Within HSE06, Sn3TeSSe4 (#8) (keeping the Pt3TeSSe4 lattice) is found to have a calculated energy band gap of 0.00 eV. Within PBE0@PBE, GaAlN2 (gallium aluminum nitride) (#156) ((11-20) in-plane biaxial strain of -2.4%) is found to have a calculated energy band gap of 4.76 eV.